Cr3TaCN3 (P3m1), (11-20) surface, 4.1 Å film / PBEsol (remark: doubtful) / density of states within about 0.2 eV of the Fermi level 0.822 states/eV per atom
CaC2-type BaO2, (001) surface plane, 6.8 Å film / LAK / electron affinity 1.59 eV
Hf2Zr2C3N (R3m, rhombohedral), neutral point defect v_C (next to 6 Hf), 32-atom cell, from the pure elements / PBEsol / formation energy 1.93 eV
CdHgZnS3 (P3m1, trigonal), (11-20) surface plane, 4.1 Å film / LDA / ionization potential 6.07 eV